DFT results

According to MS-B86bl, AgCd$_2$GaO$_4$ in I$\bar{4}$2m (remark: doubtful: it includes the strain energy of another functional's geometry) has an energy of formation of -0.95 eV per atom. According to r2SCAN meta-GGA, GaHf$_2$Zn$_2$ in Cmmm has an energy of formation of -0.34 eV per atom. At the LAK level, Rh$_5$SiTi$_2$ in Pbam (remark: doubtful: it includes the strain energy of another functional's geometry) shows an energy of formation of -0.87 eV per atom. According to rev-vdW-DF2, ordered Ba$_{0.5}$Ca$_{0.5}$As in P$\bar{6}$m2 (remark: doubtful: it includes the strain energy of another functional's geometry) has an energy of formation of -1.11 eV per atom. According to MACE-MPA-0 (machine-learned potential), AgAuCu$_4$Ga$_2$Te$_8$ in Imm2 has an energy of formation of -0.18 eV per atom. According to LAK, CdPb$_2$S$_3$ in Immm (remark: doubtful: it includes the strain energy of another functional's geometry) has an energy of formation of -0.74 eV per atom. According to r2SCAN+rVV10, In$_5$O$_9$Y in Cm (remark: doubtful: it includes the strain energy of another functional's geometry) has an energy of formation of -2.20 eV per atom. At the DFT-LDA level, Cu$_2$TeY$_2$ in P$\bar{6}$m2 shows an energy of formation of -0.73 eV per atom. At the PET-OMAD-S (machine-learned potential) level, Pb4SnS4Te in R3m shows an energy of formation of -0.49 eV per atom. According to HSE06 hybrid DFT, Al$_2$C$_3$NO$_2$Ti$_8$ in Cm (remark: doubtful: it includes the strain energy of another functional's geometry) has an energy of formation of -1.48 eV per atom. According to DFT (PBEsol), Nb$_5$Ru$_6$Ta in Immm has an energy of formation of -0.27 eV per atom. At the r2SCAN meta-GGA level, KO$_6$Ti$_3$ in P2$_1$/m shows an energy of formation of -3.09 eV per atom. At the HSE06 hybrid DFT level, C$_3$SiV$_4$ in P6$_3$/mmc shows an energy of formation of -0.62 eV per atom. At the DFT-LDA level, an ultrathin sheet of Sb$_2$SeTe$_2$ in P2$_1$/m (number of layers: 1) (remark: doubtful: it includes the strain energy of another functional's geometry) shows an energy of formation of -0.08 eV per atom. According to DFT (PBEsol), La2SbO2 in I4/mmm has an energy of formation of -2.74 eV per atom. According to WC, Al$_5$As$_2$N$_3$ in C2 (remark: doubtful: it includes the strain energy of another functional's geometry) has an energy of formation of -0.82 eV per atom. At the r2SCAN meta-GGA level, CoFe$_6$MnNi$_6$Pt$_2$ in Cm shows an energy of formation of -0.08 eV per atom. According to r2SCAN meta-GGA, B$_3$Ba$_2$LiN$_6$Sr$_2$ in Fmmm has an energy of formation of -1.27 eV per atom. According to HSE06 hybrid DFT, beta-bismuth tantalate (remark: doubtful: it includes the strain energy of another functional's geometry) has an energy of formation of -2.25 eV per atom. At the r2SCAN meta-GGA level, Ga$_2$Sc$_3$Zn$_7$ in C2/m shows an energy of formation of -0.34 eV per atom. At the r2SCAN meta-GGA level, CsLiCd3O4 in Cm shows an energy of formation of -1.36 eV per atom. At the r2SCAN meta-GGA level, V5MoFe4 in P4/mmm (remark: doubtful) shows an energy of formation of -0.06 eV per atom. At the PET-OMAD-S (machine-learned potential) level, an ultrathin sheet of MoSe$_4$Zr in Cm (number of layers: 1) (remark: doubtful: it includes the strain energy of another functional's geometry) shows an energy of formation of -0.91 eV per atom. At the DFT-LDA level, Ru5Ni2Al7 in P4/mmm (remark: doubtful: it includes the strain energy of another functional's geometry) shows an energy of formation of -0.67 eV per atom. According to DFT (PBEsol), Ta2Ru in I4/mmm has an energy of formation of -0.27 eV per atom. According to r2SCAN meta-GGA, CoMnS$_3$ in P2$_1$/m (remark: doubtful) has an energy of formation of -0.68 eV per atom. According to HSE06 hybrid DFT, CuHf$_4$Ir$_3$ in I4/mmm has an energy of formation of -0.85 eV per atom. According to r2SCAN meta-GGA, orthorhombic inverse perovskite OSiSr$_3$ has an energy of formation of -1.49 eV per atom. According to PET-OMat-S (machine-learned potential), Ca$_3$In$_3$Pt$_2$ in P$\bar{6}$2m has an energy of formation of -0.67 eV per atom. At the HSE06 hybrid DFT level, Ag$_3$Au$_3$In$_4$Pd$_3$Sn$_2$ in R3 shows an energy of formation of -0.28 eV per atom. According to HSE06 hybrid DFT, Sn2Ge3S2Se3 in Cm (remark: doubtful: it includes the strain energy of another functional's geometry) has an energy of formation of -0.21 eV per atom. According to DFT (PBEsol), Al$_8$Rh$_3$Ru in Immm (remark: doubtful: it relaxed to a cell whose proportions differ from the given one's by over 8%) has an energy of formation of -0.74 eV per atom.